Simulation summary

amorphous InGaZnO4, O atom (of a hydroxyl; neighbours Zn at 1.99 Å (which has 4 O), Zn at 2.04 Å (6 O), In at 2.15 Å (6 O); H at 1.007 Å; 1.01 Å from the defect) at interstitial H (charge +1; as a hydroxyl; nearest metals Zn at 2.3 Å, Zn at 2.3 Å, Zn at 2.6 Å, Zn at 2.6 Å and In at 2.8 Å) by r2SCAN with half a core hole (remark: such values missed their lab check; a learned potential made the glass) → O K-edge onset energy relative to that of the same atom in the defect-free cell 1.97 eV, O K-edge XAS centroid shift vs. the same atom in the defect-free structure 1.89 eV
amorphous SiO2 with 4.1 OH/nm², reaction Ru(tmm)(CO)3 → Ru(tmm)(CO)2* + CO (Ru(tmm)(CO)3 = tricarbonyl(trimethylenemethane)ruthenium) at a full inhibitor layer of (dimethylamino)trimethylsilane (bound by SiMe3(NMe2) + H* → SiC3H9* + C2H7N; 2.8 per nm²), 1.45 nm² cell, gas at 10 Pa by transition-state theory on HSE06-D3(BJ)//r2SCAN+rVV10 (remark: not checked against measurements; from a constrained structure, not a true saddle; one patch of a glass that a learned potential made; the slab has a lower form; with estimated vibrations) → Arrhenius Ea of the reaction from the adsorbed state at 250 °C 3.41 eV, log10 of the forward rate constant from the adsorbed state (s⁻¹) at 250 °C -20.9, base-10 logarithm of the reactive sticking coefficient, 250 °C -34.1